Computed values

hydrogenated amorphous silicon carbon nitride (SiCN:H) with 39 at.% H (model composition Si36N22C28H54), reaction Si-C + HCl → Si-Cl + H-C of one molecule with one Si-C bond, scission of a representative 1.87 Å bond, with 1 N and 3 C around the attacked silicon and 2 H and 2 Si around the leaving carbon, whose other bonds lie 105°, 113° and 117° from it; r2SCAN+rVV10 (remark: not checked against measurements; the glass is a bond-switching model); energy of the molecule beside the bond before it reacts (relative to the free gas and the empty glass): -0.37 eV
organosilicate glass (SiCOH) with CH3/Si = 2/3 (Si27C18O45H54 model), reaction Si-O + HBr → Si-Br + H-O of one molecule with one Si-O bond, single site chosen for low product energy, bond length: 1.64 Å, attacked Si coordination: 3 O + 1 C, leaving O coordination: 2 Si, bond angle at that O: 134°; r2SCAN+rVV10 (remark: not checked against measurements; the glass is a bond-switching model); energy of the molecule beside the bond before it reacts (relative to the free gas and the empty glass): -0.17 eV